Within r2SCAN+rVV10, a Mo vacancy near the interface of amorphous HfO2 on monolayer MoS2 (3.0 Å into the monolayer MoS2 from interface 1, at a site bonded to 6 S, Fermi level at the VBM of monolayer MoS2, against bcc Mo) (remark: one site in one model; includes a wider rearrangement of the stack; not converged with the cell's size; not checked against measurements) is found to have an E_f (q = +4) of 4.31 eV and an E_f (q = +2) of 5.09 eV.